First-principles data

crystal & system & theory & remark & result \\
\hline
*CCHO → *CCO + *H over Ru(10$\bar{1}$5) & - & RPBE//rev-vdW-DF2 & not checked against measurements & reaction energy at infinite separation of the adsorbed species 0.01 eV \\
elementary step SiCl$_3$I* → SiCl$_3$* + I* on the Si-terminated (011) surface of IrSi (axes b < a < c) & - & RPBE//rev-vdW-DF2 & not checked against measurements & reaction energy at infinite separation of the adsorbed species -1.48 eV \\
amorphous-phase Hf$_2$Si$_2$O$_5$N$_2$ & reaction Si-N + HF → Si-F + H-N of one molecule with one Si-N bond, single bond of length 1.69 Å chosen for a low saddle-point energy, nearest neighbours 3 O and 1 N for the attacked Si, 1 Si and 3 Hf for the leaving N, angles to the bond at the latter 95°, 97° and 138° & r²SCAN+rVV10 & this method missed its lab check on reaction energies; a learned potential made the glass; other bonds change too; the search is unsure in glasses with a metal; the molecule falls apart with no barrier; the attacked bond doesn't fully break & reaction energy relative to the gas-phase molecule and the pristine glass (negative = exothermic) -1.10 eV \\
H transfer to the surface, AlH$_3$(N(CH$_3$)$_3$)* → AlH$_2$(N(CH$_3$)$_3$)* + H*, on Al/Co-terminated CoAl(110) & - & RPBE//rev-vdW-DF2 & this method puts whole depositions too far uphill & reaction energy at infinite separation of the adsorbed species -0.10 eV \\
amorphous SiO2 with 4.1 OH per nm² & reaction OH* + HexSH → C6H13S* + H2O (HexSH = hexanethiol), 1.45 nm² cell & ωB97M-V//r²SCAN+rVV10 & not checked against measurements; one patch of a glass that a learned potential made; the slab has a lower form & adsorbed-product state energy with respect to the isolated reactants -0.07 eV; reaction energy between isolated reactants and isolated products 0.29 eV; reaction energy from the separated reactants to the separated products, with the surface annealed 0.19 eV; by-product desorption energy 0.36 eV \\
reaction Mo(CH3C(CH2)(CH3)N)((CH3)3CN)* → Mo((CH3)3CN)* + CH3C(CH2)(CH3)N* on Si-terminated Mo3Si(110) & - & optB88-vdW//rev-vdW-DF2 & this method puts whole depositions too far uphill & reaction energy at infinite separation of the adsorbed species 0.05 eV \\
NH$_2$NH(a) → NH$_2$(a) + NH(a) on the iridium (211) surface & - & r²SCAN+rVV10//rev-vdW-DF2 & not checked against measurements & reaction energy at infinite separation of the adsorbed species -1.86 eV \\
H–P bond cleavage in adsorbed PH on Rh(211), leaving H* and P* & - & optB88-vdW//rev-vdW-DF2 & not checked against measurements & reaction energy at infinite separation of the adsorbed species -0.54 eV \\
CH$_3$CH(CH$_3$)OH* dissociation to CH$_3$CH(CH$_3$)O* + H* on the TiN(100) surface exposing both N and Ti & - & rev-vdW-DF2 & not checked against measurements & reaction energy at infinite separation of the adsorbed species -0.22 eV \\
reaction Al(CH3)* → Al* + CH3* on Al-terminated γ-TiAl(110) & - & rev-vdW-DF2 & this method puts whole depositions too far uphill & reaction energy at infinite separation of the adsorbed species 1.11 eV \\
otherwise H-covered 4H-SiC(0001) & reaction SiH3* → SiH2* + H* (decomposition of an adsorbed fragment; the group's H moves to a surface Si atom that is two bonds from its site) at two neighbouring top atoms (Si-SiH3 and bare Si), 0.98 nm² cell & rev-vdW-DF2//r²SCAN+rVV10 & not checked against measurements & ΔE$_{rxn}$ -0.07 eV \\
the reaction H2* → 2 H* on Mo(321) precovered with 13.5 H per nm² & 1.11 nm² cell & r²SCAN+rVV10//rev-vdW-DF2 & not checked against measurements & reaction energy at infinite separation of the adsorbed species -0.74 eV \\
reaction WCp2* → W(Cp)* + (Cp)* on W(110) & - & optB88-vdW//rev-vdW-DF2 & this method puts whole depositions too far uphill & reaction energy at infinite separation of the adsorbed species 0.01 eV \\
Si(001)-2×1:H (otherwise fully H-covered) at +1.5% in-plane strain & reaction Cl* + H* → HCl(g) (recombinative desorption; both atoms leave one Si atom) with both atoms from the first of two neighbouring top atoms that aren't dimerised (SiH-Cl and SiH-H), 2.44 nm² surface cell & RPBE//r²SCAN+rVV10 & not checked against measurements & energy of reaction to the separated products 1.91 eV; energy of reaction to the adsorbed products (desorption not included) 1.88 eV; product desorption energy 0.03 eV \\
the reaction H2O* + Cl* → HCl* + OH* on Al-terminated Al3Ti(110) & - & r²SCAN+rVV10//rev-vdW-DF2 & not checked against measurements & reaction energy at infinite separation of the adsorbed species 0.46 eV \\
SiHCl$_2$* → SiHCl* + Cl* on C49 TiSi$_2$(021) (Si-terminated, a < c < b setting) & - & optB88-vdW//rev-vdW-DF2 & not checked against measurements & reaction energy at infinite separation of the adsorbed species -0.40 eV \\
reaction SiBr* → Br* + Si* on Mo/Si-terminated tetragonal MoSi2(110) & - & RPBE//rev-vdW-DF2 & not checked against measurements & reaction energy at infinite separation of the adsorbed species -0.43 eV \\
fluorinated α-Al$_2$O$_3$ (0001) surface with an F coverage of 15.3 nm⁻² & ligand transfer F* + SiCl4 → Cl* + SiFCl3, which hands Cl to a top Al atom (originally bonded to 3 O and 3 F), 1.37 nm² surface cell & r²SCAN+rVV10 & not checked against measurements; a surface atom is also pulled from its site & reaction energy from the separated reactants to the adsorbed products, before desorption 1.86 eV \\
Ta((CH$_3$)$_3$CNH$_2$)(NH$_2$)* dissociation to Ta(NH$_2$)* + (CH$_3$)$_3$CNH$_2$* on ε-TaN(10$\bar{1}$1) (N-terminated) & - & RPBE//rev-vdW-DF2 & this method puts whole depositions too far uphill & reaction energy at infinite separation of the adsorbed species -0.03 eV \\
Si$_{0.5}$Ge$_{0.5}$(100)(2×1) with one Cl per dimer atom & etch step (*Si)2GeCl2 → the surface without it + GeCl2(g) (GeCl2 leaving; once the site has reacted with 1 Cl2), Ge site, starting bonds (Å): Cl 2.14, Cl 2.24, Si 2.37, Si 2.46, cell 1.22 nm² & rev-vdW-DF2//r²SCAN+rVV10 & r2SCAN+rVV10 missed its lab check on desorption; includes the strain of a crowded layer; one random arrangement of the alloy & E$_{rxn}$ to the isolated products 0.60 eV; E$_{des}$ of the gaseous product 0.26 eV \\
AlHCl$_2$* dissociation to AlHCl* + Cl* on the Al$_3$Sc(111) surface exposing both Al and Sc & - & RPBE//rev-vdW-DF2 & this method puts whole depositions too far uphill & reaction energy at infinite separation of the adsorbed species -0.22 eV \\
*CCHCHO → *CCHCO + *H over Co(0001) & - & RPBE//rev-vdW-DF2 & not checked against measurements & reaction energy at infinite separation of the adsorbed species 0.23 eV \\
CH$_2$NH$_2$* → CH$_2$* + NH$_2$* on Al-terminated RuAl(100) & - & r²SCAN+rVV10//rev-vdW-DF2 & not checked against measurements & reaction energy at infinite separation of the adsorbed species -0.02 eV \\
SiCl$_2$OC(CH$_3$)(CHC(CH$_3$)(O))_ad → acac_ad + SiCl$_2$_ad on RuSi(110) (CsCl prototype, Ru/Si termination) & acac: acetylacetonate & optB88-vdW//rev-vdW-DF2 & not checked against measurements & reaction energy at infinite separation of the adsorbed species 0.60 eV \\
reaction dmap* → CH3N(CH3)CH2C(CH3)O* + H* on Al-terminated θ-CuAl2(001) & dmap: 1-dimethylamino-2-propoxide & rev-vdW-DF2 & not checked against measurements & reaction energy at infinite separation of the adsorbed species 0.34 eV \\